Simulation summary

Sr-doped polar orthorhombic ZrO$_2$ (Pca2₁) with Sr on 3.12% of cation sites and charge-compensating vacancies on 1.56% of O sites (Zr$_{31}$SrO$_{63}$ SQS (one configuration), (001) film strained biaxially by -2%, collective polarization reversal, anions crossing the cation planes, Pbcm-mediated) was studied in r2SCAN+rVV10, where its volume per cation site (at the transition state) equals 32.99 Å³ and its calculated band gap (at the transition state) equals 3.72 eV.

polar orthorhombic (Pca21) ZrO2 with Gd on 6.25% of the cation sites and compensating vacancies on 1.56% of the O sites ((001) film at +2% biaxial strain, one quasi-random Zr30Gd2O63 cell, uniform polarization reversal with the polar and spacer layers swapping roles) was studied in r2SCAN+rVV10 (remark: 4f levels left out), where its volume per cation site (at the transition state) equals 35.52 Å³ and its calculated band gap (at the transition state) equals 4.10 eV.

Within r2SCAN+rVV10, polar o-phase HfO$_2$ with Zr replacing 75% of the cations plane by plane, in adjacent cation planes normal to its b axis (Zr$_{24}$Hf$_8$O$_{64}$ supercell, cell shape and volume relaxed to zero stress) is found to have a volume per cation site of 33.69 Å³ and a mean polar displacement of the anions from their fluorite sites of 0.288 Å.

Within r2SCAN+rVV10, Si-doped monoclinic Hf$_{0.5}$Zr$_{0.5}$O$_2$ (P21/c) with 6.25% of cation sites substituted (in-plane cell vectors of the polar phase's (111) plane scaled by +2% biaxial strain, own orientation of lowest energy, one special quasi-random Hf$_{15}$Zr$_{15}$Si$_2$O$_{64}$ cell) is found to have a volume per cation site of 33.58 Å³ and a mean in-plane stress (positive if tensile) of -0.9 GPa.

Within r2SCAN+rVV10, Pca2₁ Hf$_{0.5}$Zr$_{0.5}$O$_2$ with 6.25% Ge on the cation sites ((111) film with ε$_{xx}$ = ε$_{yy}$ = 0% in the film plane, one Hf$_{15}$Zr$_{15}$Ge$_2$O$_{64}$ SQS supercell, all polar units switched together via the tetragonal phase) is found to have a volume per cation site (at the transition state) of 33.58 Å³ and a calculated band gap (at the transition state) of 4.59 eV.

Within r2SCAN+rVV10, Mg-substituted ZnO in the layered hexagonal phase, kept flat, with Mg at 50% cation-site occupancy (epitaxial constraint: wurtzite-phase (0001), biaxial strain 0%, single quasirandom configuration, Zn$_{24}$Mg$_{24}$O$_{48}$) is found to have a volume per cation site of 20.93 Å³, a c/a ratio of 1.412 and a mean in-plane stress (positive if tensile) of -22.6 GPa.

Within r2SCAN+rVV10, Pca2_1 HfO$_2$:Ce (6.25% of cation sites) with the dopants placed in successive adjacent cation planes perpendicular to the polar phase's c axis (zero stress, Hf$_{30}$Ce$_2$O$_{64}$ supercell, homogeneous switching via Pbcm with O atoms crossing the cation planes) is found to have a volume per cation site (at the transition state) of 32.79 Å³ and a calculated band gap (at the transition state) of 2.34 eV.

ZrO$_2$ (polar orthorhombic, No. 29) doped with Sc on 12.5% of cation sites and F on 6.25% of anion sites (zero stress, single Zr$_{28}$Sc$_4$O$_{60}$F$_4$ SQS cell, homogeneous polarization switching with polar and spacer layers interchanged) was studied in r2SCAN+rVV10, where its volume per cation site (at the transition state) equals 34.13 Å³ and its calculated band gap (at the transition state) equals 4.54 eV.

polar orthorhombic Hf$_{0.5}$Zr$_{0.5}$O$_2$ (space group Pca2_1) with 6.25% of the cations replaced by Al and 6.25% by Ta (unstressed, one Hf$_{14}$Zr$_{14}$Al$_2$Ta$_2$O$_{64}$ SQS, uniform polarization inversion, polar → tetragonal → reversed polar) was studied in r2SCAN+rVV10 (remark: the tetragonal structure is distorted), where its volume per cation site (at the transition state) equals 33.48 Å³ and its calculated band gap (at the transition state) equals 4.29 eV.

Within r2SCAN+rVV10, rocksalt-structured Al$_{0.67}$Sc$_{0.33}$N with substitutional Ge (18.8% of cation sites) and charge-compensating cation vacancies (6.25% of cation sites) (no applied stress, one SQS realization with cell contents Al$_{20}$Sc$_{16}$Ge$_9$N$_{48}$) is found to have a volume per cation site of 19.24 Å³.

tetragonal (P42/nmc) ZrO2 with Lu on 6.25% of the cation sites and compensating vacancies on 1.56% of the O sites (clamped to the polar phase's (001) plane at -2% biaxial strain, in its own lowest orientation, one quasi-random Zr30Lu2O63 cell) was studied in r2SCAN+rVV10, where its volume per cation site equals 32.95 Å³ and its mean in-plane stress (positive if tensile) equals -6.6 GPa.

polar orthorhombic (Pca21) Hf0.5Zr0.5O2 with Y on 6.25% of the cation sites and compensating vacancies on 1.56% of the O sites (clamped to the polar phase's (111) plane at +2% biaxial strain, in its own lowest orientation, one quasi-random Hf15Zr15Y2O63 cell) was studied in r2SCAN+rVV10, where its volume per cation site equals 34.61 Å³ and its mean in-plane stress (positive if tensile) equals 6.3 GPa.

Within r2SCAN+rVV10, Bi-doped polar orthorhombic Hf$_{0.5}$Zr$_{0.5}$O$_2$ (Pca2₁) with Bi on 18.8% of cation sites and charge-compensating vacancies on 4.69% of O sites (zero stress, single Hf$_{13}$Zr$_{13}$Bi$_6$O$_{61}$ SQS, lowest-energy unconstrained switching path found, 32 f.u. reversed) is found to have a volume per cation site (at the transition state) of 35.35 Å³ and a calculated band gap (at the transition state) of 2.82 eV.

Ca-doped polar orthorhombic HfO$_2$ (Pca2₁) with Ca on 3.12% of cation sites and charge-compensating vacancies on 1.56% of O sites ((001) film, equibiaxial strain +2%, one SQS realization, cell contents Hf$_{31}$CaO$_{63}$) was studied in r2SCAN+rVV10, where its volume per cation site equals 34.23 Å³, its mean polar displacement of the anions from their fluorite sites equals 0.256 Å and its mean in-plane stress (positive if tensile) equals 8.4 GPa.

Within r2SCAN+rVV10, polar orthorhombic HfO$_2$ (space group Pca2_1) with 6.25% of the cations replaced by La and 3.12% by Mo (no applied stress, one SQS realization with cell contents Hf$_{29}$La$_2$MoO$_{64}$) is found to have a volume per cation site of 33.86 Å³ and a mean polar displacement of the anions from their fluorite sites of 0.278 Å.

Ti-doped monoclinic ZrO$_2$ (P21/c) with 6.25% of cation sites substituted (in-plane cell vectors of the polar phase's (111) plane scaled by -1% biaxial strain, own orientation of lowest energy, one special quasi-random Zr$_{30}$Ti$_2$O$_{64}$ cell) was studied in r2SCAN+rVV10 (remark: the monoclinic phase is strongly distorted), where its volume per cation site equals 34.93 Å³ and its mean in-plane stress (positive if tensile) equals -0.1 GPa.

Within r2SCAN+rVV10, antipolar orthorhombic (Pbca) Hf$_{0.5}$Zr$_{0.5}$O$_2$ doped with 12.5 cat.% Al, charge-compensated by oxygen vacancies on 3.12% of the O sites (no applied stress, one SQS realization with cell contents Hf$_{14}$Zr$_{14}$Al$_4$O$_{62}$) is found to have a volume per cation site of 32.46 Å³.

tetragonal (P42/nmc) Hf0.5Zr0.5O2 with Y on 12.5% of the cation sites, Ge on 6.25% of the cation sites and compensating vacancies on 3.12% of the O sites (stress-free, one quasi-random Hf13Zr13Y4Ge2O62 cell) was studied in r2SCAN+rVV10, where its volume per cation site equals 33.49 Å³.

antipolar orthorhombic (Pbca) Hf0.5Zr0.5O2 with Nb on 12.5% of the cation sites and compensating vacancies on 3.12% of the cation sites (stress-free, one quasi-random Zr14Hf13Nb4O64 cell) was studied in r2SCAN+rVV10, where its volume per cation site equals 32.95 Å³.

Within r2SCAN+rVV10, vacancy-compensated Zn-doped wurtzite Al$_{0.75}$Sc$_{0.25}$N (Zn on 18.8% of cation sites, vacancies on 6.25% of N sites) (σ = 0, Al$_{27}$Sc$_{12}$Zn$_9$N$_{45}$ SQS (one configuration), homogeneous P reversal, wurtzite → h-BN-like → inverted wurtzite) is found to have a volume per cation site (at the transition state) of 22.32 Å³, a c/a ratio (at the transition state) of 1.325 and a calculated band gap (at the transition state) of 0.98 eV.

In-doped, O-deficient tetragonal HfO$_2$ (P42/nmc) with In on 6.25% of cation sites and compensating vacancies on 1.56% of O sites (in-plane cell vectors of the polar phase's (111) plane scaled by -2% biaxial strain, own orientation of lowest energy, one special quasi-random Hf$_{30}$In$_2$O$_{63}$ cell) was studied in r2SCAN+rVV10 (remark: the tetragonal cell is distorted, and is tetragonal only on average), where its volume per cation site equals 34.10 Å³ and its mean in-plane stress (positive if tensile) equals 3.0 GPa.

iron-doped o-HfO$_2$ (Pbcn), dopant content 6.25% of cation sites, compensating oxygen-vacancy content 1.56% of oxygen sites (no applied stress, one SQS realization with cell contents Hf$_{30}$Fe$_2$O$_{63}$) was studied in r2SCAN+rVV10, where its volume per cation site equals 36.14 Å³ and its net spin moment of the cell (from a start with parallel spins) equals 10 μB.

Within r2SCAN+rVV10, wurtzite AlN alloyed with Be and Hf at 12.5% and 12.5% of the cation sites, respectively (no applied stress, one SQS realization with cell contents Al$_{36}$Be$_6$Hf$_6$N$_{48}$) is found to have a volume per cation site of 21.13 Å³, a c/a ratio of 1.557 and a mean internal parameter u of 0.3893.

Within r2SCAN+rVV10, layered hexagonal (held flat) GaN with Zn on 4.17% of the cation sites and O on 4.17% of the anion sites (stress-free, one quasi-random Ga46Zn2N46O2 cell) is found to have a volume per cation site of 22.24 Å³ and a c/a ratio of 1.424.